Computed values

With MACE-MPA-0 (machine-learned potential), we obtain for the S(O) defect (site 4 of 4) in orthorhombic SnAl4O7 (Pmn21) (1 in 28) a substitution energy of 4.1 eV.
With HSE06, we obtain for tetragonal Zn2SnGeN4 (I-4) a calculated widest gap near the Fermi level of 2.050 eV and a calculated gap between filled and empty levels of 2.050 eV.
Calculations on the (010) monoclinic Pb6S2SeTe3 surface (C2/m) (19.7 Å film) with LDA yield an electron affinity of 4.4 eV.
With PBEsol, we obtain for tetragonal KRbCa2As2 (P4mm) a calculated band gap of 1.3 eV.
Calculations on the Se(I) defect (site 2 of 4) in orthorhombic MoI3 (molybdenum(III) iodide) (Pmmn) (1 in 24) with r²SCAN+rVV10 yield a net spin moment of the cell of 1 μB.
With r2SCAN, we obtain for hexagonal Na3Sr3P2Sb (P-62m) a formation energy of -1.0 eV/atom.
Calculations on tetragonal Ba2Ag (I4/mmm) with PBEsol yield an elastic Debye temperature of 135.4 K.
Calculations on the Cu(Au) defect in monoclinic PdAu (C2/m) (1 in 18) with vdW-DF-C09 yield a density of states within about 0.4 eV of the Fermi level of 0.932 states/eV per atom.
Calculations on hexagonal CaCuIn (P-62m) with r²SCAN-L yield a density of states within about 0.2 eV of the Fermi level of 0.547 states/eV per atom.
With r²SCAN+SOC, we obtain for the neutral V(Ir) defect (site 2 of 3) in tetragonal La2Ir4CuSi3 (P-4m2) (30-atom cell, from the pure elements) (remark: doubtful: it includes the strain energy of another functional's geometry) a formation energy of 2.6 eV.
Calculations on cubic ZrCoCu4 (F-43m) with r2SCAN yield a density of states within about 0.4 eV of the Fermi level of 0.582 states/eV per atom, a spin polarisation near the Fermi level of -21.28 % and a largest spin moment on one atom of 1.781 μB.
Calculations on In substituting for Ge in La2Ni2GeAs (P-6m2) (1 in 4) with HSE06 yield a density of states within about 0.4 eV of the Fermi level of 0.467 states/eV per atom.
Calculations on the (0001) surface of TiZn6 (R-3m) (6.9 Å film) with LDA yield a density of states within about 0.2 eV of the Fermi level of 0.573 states/eV per atom.
Calculations on a neutral S vacancy (site 4 of 4) in ZrWMo2S8 (P-6m2) (36-atom cell) with HSE06 yield a density of states within about 0.4 eV of the Fermi level of 0.140 states/eV per atom.
Calculations on the Rb(Ba) defect in tetragonal BaMgLaRuO6 (I-4) (1 in 4) with r²SCAN+rVV10 (remark: not the ground state) yield a substitution energy of 4.6 eV.
With r2SCAN, we obtain for the (11-20) rhombohedral Ta3WC3 surface (R3m) (7.7 Å film) a surface energy of 3.4 J/m2.